formula	space group	case	functional	remark	result
h-BN	P63/mmc, No. 194	Si_B–Si_B pair, experimental lattice constants, q = 0	r²SCAN	such values missed their lab check	initial-state N 1s core-level shift ΔEB with respect to the perfect crystal for the atom at 0.9 Å from the defect centre -0.53 eV; initial-state N 1s core-level shift ΔEB with respect to the perfect crystal for the atom at 2.0 Å from the defect centre 0.28 eV; initial-state N 1s core-level shift ΔEB with respect to the perfect crystal for the atom at 2.1 Å from the defect centre -0.29 eV; initial-state N 1s core-level shift ΔEB with respect to the perfect crystal for the atom at 2.7 Å from the defect centre 0.26 eV; initial-state N 1s core-level shift ΔEB with respect to the perfect crystal for the atom at 2.8 Å from the defect centre -0.52 eV; initial-state N 1s core-level shift ΔEB with respect to the perfect crystal for the atom at 3.0 Å from the defect centre 2.08 eV
wurtzite AlN	-	Ge_Al–Be_Al pair, in the q = 0 charge state	r²SCAN	such values missed their lab check	initial-state N 1s core-level shift ΔEB with respect to the perfect crystal for the atom at 1.1 Å from the defect centre 0.49 eV; initial-state N 1s core-level shift ΔEB with respect to the perfect crystal for the atom at 2.1 Å from the defect centre 0.78 eV; initial-state N 1s core-level shift (CLS) in binding energy vs. pristine bulk, mean over 2 atoms 2.4 Å from the defect centre -0.44 eV; initial-state N 1s core-level shift (CLS) in binding energy vs. pristine bulk, mean over 2 atoms 3.0 Å from the defect centre 0.91 eV; initial-state N 1s core-level shift ΔEB with respect to the perfect crystal for the atom at 3.2 Å from the defect centre -0.51 eV
alpha-GaN	-	Be_Ga–Al_Ga pair, in the q = -1 charge state	r²SCAN	such values missed their lab check	initial-state N 1s core-level shift ΔEB with respect to the perfect crystal for the atom at 1.0 Å from the defect centre -1.12 eV; initial-state N 1s core-level shift ΔEB with respect to the perfect crystal for the atom at 2.0 Å from the defect centre -0.86 eV; initial-state N 1s core-level shift (CLS) in binding energy vs. pristine bulk, mean over 2 atoms 2.5 Å from the defect centre -0.58 eV; initial-state N 1s core-level shift (CLS) in binding energy vs. pristine bulk, mean over 2 atoms 3.0 Å from the defect centre -0.83 eV; initial-state N 1s core-level shift ΔEB with respect to the perfect crystal for the atom at 3.3 Å from the defect centre -0.49 eV; initial-state N 1s core-level shift ΔEB with respect to the perfect crystal for the atom at 4.6 Å from the defect centre -0.47 eV